Calculated properties

Calculations on MgZnO2 (P-3m1, trigonal) with r2SCAN yield a softest optical mode frequency at q = 0 (negative if unstable) of 83.24 cm-1. With SevenNet-l3i5 (machine-learned potential), we obtain for antifluorite disodium selenide a softest optical mode frequency at q = 0 (negative if unstable) of 146.5 cm-1. With PBE, we obtain for GeSi3 (Imm2, orthorhombic) a softest optical mode frequency at q = 0 (negative if unstable) of 79.68 cm-1. With MACE-MPA-0 (machine-learned potential), we obtain for Na6CSe (P-6m2, hexagonal) a softest optical mode frequency at q = 0 (negative if unstable) of -61.08 cm-1. Calculations on silver indium disulfide (I-42d, tetragonal) (on the lattice of AgInSe2) with LDA yield a softest optical mode frequency at q = 0 (negative if unstable) of 45.72 cm-1. With MACE-MPA-0+D3(BJ) (machine-learned potential), we obtain for PbAl2TiO6 (Imm2) a softest optical mode frequency at q = 0 (negative if unstable) of -194.4 cm-1. Calculations on NbV3O8 (Immm, orthorhombic) with PET-OMat-S (machine-learned potential) yield a softest optical mode frequency at q = 0 (negative if unstable) of -92.98 cm-1. With rigid-ion Morse (force field), we obtain for MgCo4O5 (I-4m2, tetragonal) a softest optical mode frequency at q = 0 (negative if unstable) of 93.19 cm-1. Calculations on LuScAl2O6 (I-42m, tetragonal) (on the lattice of LaScAl2O6) with PBEsol yield a softest optical mode frequency at q = 0 (negative if unstable) of -248.3 cm-1. With PET-MAD-S 1.6 (machine-learned potential), we obtain for TiW (Cmmm, orthorhombic) (+2.4% uniaxial strain along [001]) a softest optical mode frequency at q = 0 (negative if unstable) of 133.4 cm-1. With LDA, we obtain for InGa2AlSb4 (Pm) a softest optical mode frequency at q = 0 (negative if unstable) of 42.05 cm-1. Calculations on MnCoNi2 (R3m, rhombohedral) with MACE-MPA-0 (machine-learned potential) yield a softest optical mode frequency at q = 0 (negative if unstable) of 100.5 cm-1. With r2SCAN, we obtain for an ultrathin sheet of TiSTe a softest optical mode frequency at q = 0 (negative if unstable) of 115.6 cm-1. Calculations on wurtzite AlN (P63mc) (+2.4% biaxial strain in the (11-20) plane) with PBE+D3 yield a softest optical mode frequency at q = 0 (negative if unstable) of 229.2 cm-1. With r2SCAN, we obtain for delafossite copper indium oxide (R-3m, rhombohedral) (-3% uniaxial strain along [0001], other dimensions held) a softest optical mode frequency at q = 0 (negative if unstable) of 119.0 cm-1. Calculations on Cd2SeTe (R3m, rhombohedral) (+2.4% biaxial strain in the (0001) plane) with PET-OMat-S+D3(BJ) (machine-learned potential) yield a softest optical mode frequency at q = 0 (negative if unstable) of 28.95 cm-1. Calculations on RbBiO2 (C2/c, monoclinic) with MACE-MPA-0 (machine-learned potential) yield a softest optical mode frequency at q = 0 (negative if unstable) of 51.46 cm-1. With SevenNet-0 (machine-learned potential), we obtain for HfZrB2 (P4/mmm, tetragonal) a softest optical mode frequency at q = 0 (negative if unstable) of 115.8 cm-1. Calculations on 3C-carborundum (F-43m, cubic) (-1% biaxial strain in the (001) plane) with PBE+D3 yield a softest optical mode frequency at q = 0 (negative if unstable) of 794.7 cm-1. With PET-OMat-S (machine-learned potential), we obtain for Ti4WCN4 (P3m1, trigonal) a softest optical mode frequency at q = 0 (negative if unstable) of 82.07 cm-1. Calculations on Zn2SeTe (P3m1) (+1.5% shear strain between [11-20] and [1-100]) with PBE yield a softest optical mode frequency at q = 0 (negative if unstable) of 43.76 cm-1. With PET-MAD-S 1.6 (machine-learned potential), we obtain for CuGaSTe (R3m, rhombohedral) (+2% uniaxial strain along [0001]) a softest optical mode frequency at q = 0 (negative if unstable) of 55.36 cm-1. With PBEsol, we obtain for KNbS3 (R3m, rhombohedral) a softest optical mode frequency at q = 0 (negative if unstable) of 87.69 cm-1, an orientationally averaged electronic relative permittivity εr,∞ of 12.64 and a long-wavelength index of refraction (isotropic average) of 3.556. Calculations on CoAgSi2 (Pmc2_1, orthorhombic) with MACE-MPA-0 (machine-learned potential) (remark: doubtful: it relaxed to a cell whose proportions differ from the given one's by over 8%) yield a softest optical mode frequency at q = 0 (negative if unstable) of 72.19 cm-1.